Simulation summary

When distrontium germanide (Sr₂Ge) [Fm-3m] is calculated with PBEsol, the formation enthalpy is -0.52 eV per atom.
We ran SCAN on divanadium hydride (V₂H) [C222] and found that its mean atomic volume is 9.6 Å³ per atom.
We ran PET-OMat-S (machine-learned potential) on WPtBaO₆ [P312] and found that its shear modulus (VRH average) is 33.21 GPa, its Young's modulus (Voigt–Reuss–Hill average) is 88.41 GPa, its elastic constant C11 is 161.9 GPa, its elastic constant C12 is 83.79 GPa, its elastic constant C13 is 56.51 GPa and its elastic constant C33 is 101.5 GPa.
We ran HSE06 on ordered Ba₀.₈Ca₀.₂Se [R-3m] (+2.25% shear strain between [0001] and [1-100]) and found that its theoretical electronic band gap is 2.64 eV.
We ran PBEsol on CuSc2InN [P4/mmm] and found that its bulk elastic modulus is 118 GPa.
When SnTl₂Te [I-42d] is calculated with r2SCAN, the formation enthalpy is 0.00 eV per atom.
We ran PBEsol on Al₂ScB₆ [P6/mmm] and found that its room-temperature resistivity is 10.4 uOhm cm.
When Au₃BaSi [R3m] is calculated with HSE12s, the density of states N(E) averaged over approximately E_F ± 0.2 eV is 0.278 states/eV per atom.